Simulation summary

According to GGA-PBEsol, the In4PAs2Sb(100) surface (#121) (12.3 Å thick) has an electron work function of 4.69 eV.
According to HSE, the point defect Na_Zr (12-fold site) in Zr5Te4 (zirconium telluride) (#87) (1/15 substitution) has a DOS near EF (about ±0.4 eV) of 0.477 states/eV per atom.
According to MS2, the (11-20) face of CsYbS2 (cesium ytterbium sulfide) (#166) (7.9 Å thick) (remark: doubtful: it includes the strain energy of another functional's geometry) has an E_surf of 0.49 J m⁻².
At the r²SCAN level, a neutral Rb interstitial in RbSnCl2I (P-1) (30-atom cell, from the pure elements) shows a defect formation enthalpy ΔHf of -0.61 eV.
At the r²SCAN+SOC level, the (001) surface of Ti2NbIn (Cmcm) (9.4 Å film) shows an electron work function of 4.36 eV.
At the r²SCAN+D3(BJ) level, the point defect V_F[0] in Rb2PdF2Cl2 (#25) (28-atom supercell, elemental reference states) shows a defect formation enthalpy ΔHf of 4.19 eV.
According to PBEsol+D3(BJ), the (110) face of bismuth dioxide (BiO2) (#15) (15.4 Å thick) (remark: doubtful: it includes the strain energy of another functional's geometry) has an E_surf of 1.26 J m⁻².
At the MS1 level, the point defect Te_Sb in GaAl3Sb4 (gallium aluminum antimonide) (#121) (1/20 substitution) shows a theoretical largest gap near EF of 1.040 eV and a theoretical occupied-unoccupied gap of 0.000 eV.
According to r²SCAN, Cs2AgCuBrCl5 (Fmm2) has an energy relative to the composition-weighted average of Cs2AgCuBr6 and Cs2AgCuCl6 in their I4/mmm forms of -1.035 meV per atom.
At the r²SCAN level, a neutral Sn interstitial in MgZnSn3O8 (Cm) (26-atom cell, from the pure elements) shows a defect formation enthalpy ΔHf of 4.06 eV.
At the GGA-PBEsol level, the point defect Sb_Pd in delta-Pd2Al3 (1/12 substitution) shows a DOS near EF (about ±0.4 eV) of 0.219 states/eV per atom.
At the r²SCAN level, monoclinic BaIrO3 (C2/m) (remark: doubtful: it includes the strain energy of another functional's geometry) shows a formation energy from the elements of -1.82 eV per atom.
At the PET-MAD-S 1.6 (machine-learned potential) level, the intermetallic BaAu3Bi3(0001) surface (#176) (9.6 Å thick) shows an E_surf of 0.47 J m⁻².
At the r²SCAN+D3(BJ) level, the point defect Sb_Mo (site 2 of 2) in WTiMo2S8 (tungsten titanium molybdenum sulfide) (#25) (1/4 substitution) shows an a-axis length of 3.289 Å, a cell parameter along the b axis of 12.21 Å, a lattice constant c of 5.610 Å, a ⟨d⟩ from the doped site to its 6 NNs of 2.538 Å and a volumetric strain based on volume per atom of 3.881 %.
At the HISS level, InAl2AsSb2 (Imm2) (remark: doubtful) shows an average electron effective mass of 0.10 m_0.
At the HSEsol level, MgSc5Cu6 (Immm) shows a DOS near EF (about ±0.4 eV) of 0.524 states/eV per atom.
At the r²SCAN+rVV10 level, the (001) face of Ni3Si4 (nickel silicide) (#12) (13.5 Å thick) shows a DOS near EF (about ±0.2 eV) of 0.303 states/eV per atom.
At the vdW-DF level, Sr2Mn3As2O2 (#139) shows a theoretical band-gap energy of 0.00 eV.
At the PET-OMAD-S (machine-learned potential) level, the Cs2TcBr4I2(100) surface (#139) (15.5 Å thick) shows an E_surf of 0.11 J m⁻².
At the r²SCAN+D3(BJ)-ATM level, the (110) surface of Sc5As4Se (I4/m) (18.1 Å film) shows a DOS near EF (about ±0.2 eV) of 0.235 states/eV per atom.
At the rMS-RPBEl level, the intermetallic TaIrRh(10-10) surface (#194) (15.2 Å thick) (remark: doubtful: it includes the strain energy of another functional's geometry) shows an E_surf of 2.48 J m⁻².
According to rev-vdW-DF2, a freestanding sheet of BiSb3Se4Te2 (#8) (3-layer) (remark: doubtful) has a cleavage energy of 0.34 J m⁻².
According to vdW-DF-C09, ScZrCoGe2 (scandium zirconium cobalt germanide) (#12) has a DOS near EF (about ±0.4 eV) of 0.627 states/eV per atom.
According to PET-MAD-S 1.6 (machine-learned potential), the point defect V_N[0] (site 1 of 2) in Hf3NbMo2N6 (hafnium niobium molybdenum nitride) (#146) (48-atom supercell, elemental reference states) has a defect formation enthalpy ΔHf of 3.73 eV.